| Crystal | Functional | Remark | Migration barrier of the pair of substitutional Cl and a vacancy on Cu sites (along [3-2-1]) [eV] | Migration barrier of the pair of substitutional Cl and a vacancy on Cu sites (along [14-5]) [eV] | Migration barrier of the Cl interstitial or interstitialcy (along [3-2-1]) [eV] | Migration barrier of the Cl interstitial or interstitialcy (along [14-5]) [eV] |
|---|---|---|---|---|---|---|
| Cl diffusion along the Σ7 (111) twist grain boundary in fcc Cu | r²SCAN | this method missed its lab check | 1.29 | 1.29 | 0.61 | 0.61 |